At the TASK level, an N vacancy with added 2 H near the interface of Al2O3 on Al0.25Ga0.75N(0001) (1.5 Å into the Al0.25Ga0.75N from interface 1, the Ga face, (0001), of Al0.25Ga0.75N against Al2O3) (remark: one site in one model; one charge is only metastable; the same calculation in HSE06 missed its lab check) shows a transition level above valence band of Al0.25Ga0.75N (-1/-2) of 4.29 eV and a transition level above valence band of Al0.25Ga0.75N (-2/-3) of 4.38 eV.
At the HISS level, an N vacancy with added F near the interface of Si3N4 on the polar faces of Al0.25Ga0.75N (1.2 Å into the amorphous Si3N4 from interface 1, the metal face, (0001), of Al0.25Ga0.75N against Si3N4) (remark: one site in one model; a metastable level in HSE06; the same calculation in HSE06 missed its lab check) shows a transition level above valence band of Al0.25Ga0.75N (+2/+1) of 3.15 eV and a transition level above valence band of Al0.25Ga0.75N (+1/0) of 2.71 eV.
According to TASK, near-interface V_N, SiO<sub>2</sub> on the polar faces of Al<sub>0.25</sub>Ga<sub>0.75</sub>N (Al<sub>0.25</sub>Ga<sub>0.75</sub>N side of interface 2, the N-face (000-1) of Al<sub>0.25</sub>Ga<sub>0.75</sub>N facing SiO<sub>2</sub>, 5.8 Å in, 2 Al and 2 Ga neighbours) (remark: one site in one model; includes a wider rearrangement of the stack; not converged with the cell's size; an unsure charge correction; the same calculation in HSE06 missed its lab check) has a transition level above valence band of Al0.25Ga0.75N (+3/+1) of 0.34 eV.